Within LDA, anatase TiO2 with 2 La for Ti and 2 interstitial H in 8 formula units (lowest arrangement found, stress-free, space group P-1, the ideal anatase cell's axes a ≤ b) (remark: the same calculation in r2SCAN+rVV10 missed its lab check; the anatase cell is partly reconstructed) is found to have a frequency of the a-polarised soft phonon of 236 cm-1, a soft-mode frequency along the b axis of 239 cm-1, a soft-mode wavenumber along c of 153 cm-1, a soft-mode fraction of the ionic dielectric constant along a of 0.12, a ratio of the soft-mode dielectric strength to the ionic permittivity along b of 0.38 and a soft-mode share of the c-axis lattice permittivity of 0.10.
an anatase TiO₂ supercell of 8 formula units with 2 Ga and 1 W substituting for Ti (lowest in energy of the configurations sampled, Cm structure relaxed to zero stress, undistorted anatase axes a ≤ b) was studied in PBEsol (remark: the same calculation in r2SCAN+rVV10 missed its lab check), where its frequency of the a-polarised soft phonon equals 146 cm-1, its soft-mode frequency along the b axis equals 132 cm-1, its soft-mode wavenumber along c equals 312 cm-1, its soft-mode fraction of the ionic dielectric constant along a equals 0.14, its ratio of the soft-mode dielectric strength to the ionic permittivity along b equals 0.20 and its soft-mode share of the c-axis lattice permittivity equals 0.29.
TiO₂ (anatase, 8 f.u.) with V on 1 of the Ti sites and N on 1 of the O sites (lowest in energy of the configurations sampled, Cm structure relaxed to zero stress, undistorted anatase axes a ≤ b) was studied in LDA (remark: the same calculation in r2SCAN+rVV10 missed its lab check), where its frequency of the a-polarised soft phonon equals 256 cm-1, its soft-mode frequency along the b axis equals 195 cm-1, its soft-mode wavenumber along c equals 301 cm-1, its soft-mode fraction of the ionic dielectric constant along a equals 0.69, its ratio of the soft-mode dielectric strength to the ionic permittivity along b equals 0.15 and its soft-mode share of the c-axis lattice permittivity equals 0.30.
Within r2SCAN+rVV10, anatase-type TiO₂ with Hf occupying 1 of the Ti sites in 8 formula units ((001) film at +2% biaxial strain, space group P2, the ideal anatase cell's axes a ≤ b) (remark: this method missed its lab check; the cell is polar, so this may be a frozen ferroelectric's response; r2SCAN+rVV10 missed a lab check of how strain shifts anatase's soft mode) is found to have a frequency of the a-polarised soft phonon of 217 cm-1, a soft-mode frequency along the b axis of 217 cm-1, a soft-mode wavenumber along c of 326 cm-1, a soft-mode fraction of the ionic dielectric constant along a of 0.20, a ratio of the soft-mode dielectric strength to the ionic permittivity along b of 0.20 and a soft-mode share of the c-axis lattice permittivity of 0.12.
Within LDA, the perovskite phase of SrTiO₃ (relaxed to zero stress, I4/mcm symmetry, referred to the pseudocubic cell with a ≤ b ≤ c) (remark: the same calculation in r2SCAN+rVV10 missed its lab check; functionals disagree on whether it's polar; the soft mode is very sensitive to the pseudopotentials; omits the quantum motion that keeps real SrTiO3 non-polar) is found to have a frequency of the a-polarised soft phonon of 60 cm-1, a soft-mode frequency along the b axis of 60 cm-1, a soft-mode wavenumber along c of 74 cm-1, a soft-mode fraction of the ionic dielectric constant along a of 0.99, a ratio of the soft-mode dielectric strength to the ionic permittivity along b of 0.99 and a soft-mode share of the c-axis lattice permittivity of 1.
TiO₂ anatase (film with +0.5% equibiaxial strain in the (001) plane, I41/amd symmetry, undistorted anatase axes ordered a ≤ b) was studied in PBEsol (remark: the same calculation in r2SCAN+rVV10 missed its lab check; r2SCAN+rVV10 missed a lab check of how strain shifts anatase's soft mode), where its frequency of the a-polarised soft phonon equals 214 cm-1, its soft-mode frequency along the b axis equals 214 cm-1, its soft-mode wavenumber along c equals 330 cm-1, its soft-mode fraction of the ionic dielectric constant along a equals 0.86, its ratio of the soft-mode dielectric strength to the ionic permittivity along b equals 0.86 and its soft-mode share of the c-axis lattice permittivity equals 1.
r-TiO₂ (rutile phase) ((001) film strained 25% of the way to the lattice of MoO2, space group I212121, the ideal rutile cell's axes a ≤ b) was studied in PBEsol (remark: the same calculation in r2SCAN+rVV10 missed its lab check; its symmetry isn't settled; r2SCAN+rVV10 missed a lab check of how strain shifts anatase's soft mode; undoped rutile TiO2 comes out much too soft), where its frequency of the a-polarised soft phonon equals 101 cm-1, its soft-mode frequency along the b axis equals 101 cm-1, its soft-mode wavenumber along c equals 100 cm-1, its soft-mode fraction of the ionic dielectric constant along a equals 0.18, its ratio of the soft-mode dielectric strength to the ionic permittivity along b equals 0.18 and its soft-mode share of the c-axis lattice permittivity equals 0.96.
Within r2SCAN+rVV10, the 4-formula-unit SrTiO₃ perovskite supercell with 1 Zr substituted for Ti (epitaxial (110) film, 0% in-plane biaxial strain, P1 symmetry, axes apc ≤ bpc) (remark: this method missed its lab check; for one orientation of the dopants; the cell is polar, so this may be a frozen ferroelectric's response; r2SCAN+rVV10 missed a lab check of how strain shifts anatase's soft mode; omits the quantum motion that keeps real SrTiO3 non-polar) is found to have a frequency of the a-polarised soft phonon of 98 cm-1, a soft-mode frequency along the b axis of 100 cm-1, a soft-mode wavenumber along c of 159 cm-1, a soft-mode fraction of the ionic dielectric constant along a of 0.13, a ratio of the soft-mode dielectric strength to the ionic permittivity along b of 0.11 and a soft-mode share of the c-axis lattice permittivity of 0.13.
Ruddlesden-Popper Sr2TiO4 ((001) film at -0.5% biaxial strain, space group I4/mmm, the ideal Ruddlesden-Popper cell's axes a ≤ b) was studied in r2SCAN+rVV10 (remark: this method missed its lab check; r2SCAN+rVV10 missed a lab check of how strain shifts anatase's soft mode), where its frequency of the a-polarised soft phonon equals 157 cm-1, its soft-mode frequency along the b axis equals 157 cm-1, its soft-mode wavenumber along c equals 221 cm-1, its soft-mode fraction of the ionic dielectric constant along a equals 0.64, its ratio of the soft-mode dielectric strength to the ionic permittivity along b equals 0.64 and its soft-mode share of the c-axis lattice permittivity equals 0.30.
an anatase TiO₂ supercell of 8 formula units with 1 La and 1 Sb substituting for Ti (lowest-energy config. found, stress σ = 0, s.g. P1, ideal anatase axes a ≤ b) was studied in PBEsol (remark: the same calculation in r2SCAN+rVV10 missed its lab check; the cell is polar, so this may be a frozen ferroelectric's response), where its frequency of the a-polarised soft phonon equals 243 cm-1, its soft-mode frequency along the b axis equals 41 cm-1, its soft-mode wavenumber along c equals 236 cm-1, its soft-mode fraction of the ionic dielectric constant along a equals 0.14, its ratio of the soft-mode dielectric strength to the ionic permittivity along b equals 0.30 and its soft-mode share of the c-axis lattice permittivity equals 0.11.
Within r2SCAN+rVV10, perovskite SrTiO₃ with 2 La substituting for Sr and 1 Sr vacancy per 8 formula units (most stable configuration found, fully relaxed, P4̄m2 symmetry, pseudocubic a ≤ b ≤ c) (remark: this method missed its lab check; omits the quantum motion that keeps real SrTiO3 non-polar) is found to have a frequency of the a-polarised soft phonon of 32 cm-1, a soft-mode frequency along the b axis of 32 cm-1, a soft-mode wavenumber along c of 55 cm-1, a soft-mode fraction of the ionic dielectric constant along a of 0.24, a ratio of the soft-mode dielectric strength to the ionic permittivity along b of 0.24 and a soft-mode share of the c-axis lattice permittivity of 0.50.
Within r2SCAN+rVV10, perovskite SrTiO₃:Na,F (1 Na_Sr + 1 F_O per 8 f.u.) (lowest-energy configuration found, zero stress, space group Cm, pseudocubic axes with a ≤ b ≤ c) (remark: this method missed its lab check; the cell is polar, so this may be a frozen ferroelectric's response; omits the quantum motion that keeps real SrTiO3 non-polar) is found to have a frequency of the a-polarised soft phonon of 49 cm-1, a soft-mode frequency along the b axis of 49 cm-1, a soft-mode wavenumber along c of 99 cm-1, a soft-mode fraction of the ionic dielectric constant along a of 0.17, a ratio of the soft-mode dielectric strength to the ionic permittivity along b of 0.17 and a soft-mode share of the c-axis lattice permittivity of 0.82.